* thallium(I) phosphate (Tl3PO4) [P-3, No. 147]: r2SCAN+rVV10 mass per unit volume 7.82 g/cm^3, decomposition energy ΔE_d (compound minus competing phases) -180 meV/atom, crystal binding energy relative to isolated atoms 4.44 eV atom⁻¹
* huttonite (thorium silicate): r2SCAN meta-GGA mass per unit volume 7.21 g/cm^3, decomposition energy ΔE_d (compound minus competing phases) 13 meV/atom, crystal binding energy relative to isolated atoms 7.28 eV atom⁻¹ [measured: density 7200 kg/m³, or 7.2 g/cm³ (huttonite)]
* CsAsF4 [Cc]: r2SCAN meta-GGA mass per unit volume 3.92 g/cm^3, decomposition energy ΔE_d (compound minus competing phases) 9 meV/atom, crystal binding energy relative to isolated atoms 3.75 eV atom⁻¹
* LaAc3Ni [Pm-3m]: r2SCAN meta-GGA mass per unit volume 7.33 g/cm^3, crystal binding energy relative to isolated atoms 3.84 eV atom⁻¹, density of states at the Fermi level 1.158 per eV per atom